First-principles data

[MACE-MPA-0 (machine-learned potential)] Sr2CdPBi (space group P21/m): lowest zone-center optical phonon frequency (negative if imaginary) = 31.69 cm-1
[GGA-PBEsol] Sr3V2O8 (space group C2), +1.6% biaxial strain parallel to (001), zero out-of-plane strain: average nearest-neighbour interatomic distance = 1.888 Å, minimum first-shell coordination distance d_min of V = 1.697 Å, maximum first-shell V–neighbour separation r_max = 1.724 Å
[r²SCAN] BaMnBi2O8 (space group C2/m): computed electronic band gap = 0.83 eV
[GGA-PBEsol] TiNb (space group Pmm2): crystallographic density Dx = 6.901 g cm⁻³, average nearest-neighbour interatomic distance = 2.780 Å, lattice parameter along the a axis = 4.580 Å, unit cell dimension b = 4.596 Å, lattice constant c = 6.436 Å, average distance from the Ti site to its 8 nearest neighbors = 2.808 Å
[HSE06] YLu5Ru4Ni2 (space group I4/mmm), P = 3 GPa: electronic density of states near the Fermi level (within about 0.4 eV) = 0.352 states/eV per atom
[PET-OMat-S (machine-learned potential)] Be3Hg5S7Se (space group P3m1): cell volume per atom = 22.3 Å³/atom
[r²SCAN] Cs2LiBiCl6 (space group Fm-3m): cell volume per atom = 29.8 Å³/atom
[r²SCAN] TlAgMnSnI6 (space group R3): average electron effective mass = 0.74 m_e
[MACE-MPA-0 (machine-learned potential)] Hf3Fe2Cu (space group P4/mmm): lowest zone-center optical phonon frequency (negative if imaginary) = 52.46 cm-1
[PET-MAD-S 1.6 (machine-learned potential)] MgCd3SeTe3 (space group P3m1): B0 = 39 GPa
[MACE-MPA-0 (machine-learned potential)] SrPdAgAsSb (space group P4/nmm) (remark: without LO-TO splitting): highest phonon wavenumber at q = 0 (without LO–TO splitting) = 155 cm-1
[HSE06] PdCo3SiGe3 (space group Cm), under biaxial strain of -2.4% in the (100) plane: cell volume per atom = 13.0 Å³/atom
[EAM (force field)] D022-type Ni3Al: θD^el = 484.6 K [experimental value: Ni3Al (Pm-3m): Debye temperature = 438 K (from elastic constants, Leibfried method)]
[LC-ωPBE] BiAsO4 (space group I41/amd), with the lattice vectors of BiTaO4: computed electronic band gap = 9.62 eV
[PBEsol+D3(BJ)] orthorhombic CsPbBr3 (remark: doubtful: it includes the strain energy of another functional's geometry): heat of formation = -1.56 eV per atom
[GGA-PBEsol] LiInGeS4 (space group I-4): heat of formation = -0.69 eV per atom
[GGA-PBEsol] HNiOCl (space group Cm), spins up-up-down: average nearest-neighbour interatomic distance = 1.564 Å
[PBEsol+SOC] HfPd4In3 (space group R-3m): electronic density of states near the Fermi level (within about 0.2 eV) = 0.485 states/eV per atom
[HSE12] La2RhNiB2N2 (space group P-4m2): B0 = 172 GPa
[revTPSS] Sr3HfTiO7 (space group I4mm): average electron effective mass = 0.66 m_e
[r²SCAN] Sc2InS (space group R3m): lattice parameter along the a axis = 3.555 Å, lattice constant c = 23.10 Å, crystallographic density Dx = 4.665 g cm⁻³, average nearest-neighbour interatomic distance = 2.682 Å, minimum first-shell coordination distance d_min of In = 3.118 Å, maximum first-shell In–neighbour separation r_max = 3.125 Å
[SevenNet-0 (machine-learned potential)] La2MnRu3As4 (space group P-4m2): stiffness matrix element C44 = 18.38 GPa, ν (Hill average) = 0.414, polycrystalline longitudinal elastic wave velocity vl = 3.984 km/s, aggregate shear-wave velocity VS = 1.528 km/s, θD^el = 193.1 K
[GGA-PBEsol] TiV3Mo8 (space group P-4m2): heat of formation = 0.28 eV per atom
[PET-OMat-S (machine-learned potential)] HfSb (space group Cmcm): cell volume per atom = 23.2 Å³/atom